{"formula": "Y2Te3 (diyttrium tritelluride)", "sg": "#70", "xc": "DFT (r2SCAN)", "modulus of rigidity (G) [GPa]": 22, "modulus of elasticity [GPa]": 54}